First-principles data

When monoclinic Au2Rh3IrLa4 (Cm) (+2.25% uniaxial strain along [100]) is calculated with vdW-DF3-opt1, the density of states N(E) averaged over approximately EF ± 0.2 eV is 0.683 states/eV per atom.
When tetragonal Sn4SSeTe2 (P4/mmm) is calculated with DFT-PBEsol, the mean atomic volume is 28 Å^3/atom.
When cubic PbNiO3 (lead nickelate) (Pm-3m) is calculated with MACE-MPA-0 (machine-learned potential), the mean atomic volume is 12 Å^3/atom.
We ran r2SCAN-L on cubic AgHfF6 (Fm-3m) and found that its ΔHf is -2.9 eV atom⁻¹.